The (11-20) surface plane of anti-CdI2-type CTa2 (slab thickness = 7.7 Å) was studied in r2SCAN meta-GGA, where its mean nearest-neighbour distance equals 2.125 Å, its film thickness measured between the outermost atomic centers equals 6.093 Å and its separation of the closest pair of atoms equals 2.097 Å.